HSE06 predicts that Sr on Hf's site next to a vacancy of O in monoclinic HfO2 (P21/c) has an E_b (Sr_{Hf}′′ + V_{O}•• → (Sr_{Hf}-V_{O})×, isolated defects minus complex) of 1.98 eV, an E_b (Sr_{Hf}′′ + V_{O}• → (Sr_{Hf}-V_{O})′, isolated defects minus complex) of 1.26 eV and an E_b (Sr_{Hf}′′ + V_{O}× → (Sr_{Hf}-V_{O})′′, isolated defects minus complex) of 0.35 eV.